At the optB88-vdW//rev-vdW-DF2 level, the reaction RhF6* → RhF5* + F* on Rh(111) precovered with 15.9 Zn per nm² (1.01 nm² cell) (remark: the same calculation in rev-vdW-DF2 missed its lab check on clean surfaces' barriers; further bonds break past the saddle) shows an energy of the transition state relative to the gas-phase reactant of -5.28 eV. At the optB88-vdW//rev-vdW-DF2 level, the loss of one H atom from adsorbed IrH(CO)4 to the Ir(111) surface, leaving Ir(CO)4* and H*, at a NH precoverage of 5.8 per nm² (supercell area of 1.03 nm²) (remark: the same calculation in rev-vdW-DF2 missed its lab check on clean surfaces' barriers; the layer rearranges into a higher form than its reference, and a lower one may exist) shows an energy of the transition state relative to the gas-phase reactant of -2.53 eV. At the rev-vdW-DF2 level, the loss of one H atom from adsorbed N2H4 to the Mo(110) surface, leaving NH2NH* and H*, at a N(CH3)2 precoverage of 4.5 per nm² (supercell area of 1.12 nm²) (remark: this method missed its lab check on clean surfaces' barriers; the layer rearranges into a higher form than its reference, and a lower one may exist; any barrier to entering the layer is left out) shows an energy of the transition state relative to the gas-phase reactant of -0.25 eV. According to optB88-vdW//rev-vdW-DF2, HI* → H* + I* on CO-precovered Ru(0001) (9.8 CO/nm²) (supercell area of 1.02 nm²) (remark: the same calculation in rev-vdW-DF2 missed its lab check on clean surfaces' barriers; any barrier to entering the layer is left out; the saddle is mainly another motion than the bond's breaking) has an energy of the transition state relative to the gas-phase reactant of -0.53 eV.